DFT results

With r2SCAN, we obtain for tetragonal lutetium orthotantalate(101) [I4_1/a, tetragonal] (terminated by O over Lu, from the bulk band edges) an ionization energy of 6.0 eV.

With r2SCAN+rVV10, we obtain for triclinic Hg2(H4TeO6)(H6TeO6)·2H2O(010) [P-1, triclinic] (terminated by O over H (out of HO), H, O (out of HO), O, H (out of HO), H2Te, O (out of HO) and O, from the bulk band edges) an ionization energy of 6.5 eV.

Calculations on the (10-1) surface of C22H18CuN10O14S4 [P-1] (ending in 2 H (out of OH2) over S, C, O (out of OH2) and C, from the bulk band edges) with r2SCAN+rVV10 yield an ionization energy of 5.7 eV.

With r2SCAN+rVV10, we obtain for monoclinic V2Te9(11-1) [C2/c, monoclinic] (terminated by Te over Te and Te, from the bulk band edges) an ionization energy of 4.7 eV.

Calculations on the (-112) surface of Ge4Se3S [P-1] (ending in 2 Se over Se, from the bulk band edges) with r2SCAN+rVV10 yield an ionization energy of 5.3 eV.

Calculations on orthorhombic calcium pyroselenite(011) [Pbca, orthorhombic] (terminated by a half-occupied layer of O over a half-occupied layer of O and Se, from the bulk band edges) with HSE06 yield an ionization energy of 7.1 eV.

With r2SCAN, we obtain for orthorhombic Ba(NO3)Cl(001) [Pnma, orthorhombic] (terminated by Cl over Ba, from the bulk band edges) an ionization energy of 7.1 eV.

With r2SCAN, we obtain for scandium orthoaluminate perovskite(100) (terminated by 2 O over Sc, from the bulk band edges) an ionization energy of 7.0 eV.